According to PBE, Nb₂Se₃(010) (No. 11) (5.2 Å film) has an electron affinity of 4.41 eV.

At the AM05 level, the (11-20) surface of Cd2ZnTe3 (P3m1) (9.1 Å film) shows an electron affinity of 3.67 eV.

According to PBEsol+U, NaCoF₄(010) (No. 65) (14.2 Å film) has an electron affinity of 6.45 eV.

At the PBEsol level, ordered Cd₀.₅Zn₀.₅Te(010) (No. 8) (6.6 Å film) shows an electron affinity of 3.68 eV.